DFT results

At the ωB97M-V//ωB97X-D3(BJ) level, the gas-phase dissociation ZrCpCl3⁻ → ZrCl3 + Cp⁻ (remark: not checked against measurements) shows a dissociation energy at 0 K of 3.62 eV.
According to ωB97M-V//ωB97X-D3(BJ), the gas-phase dissociation RhCl(CO)3⁻ → Rh(CO)3⁻ + Cl (remark: not checked against measurements) has a dissociation energy at 0 K of 3.00 eV.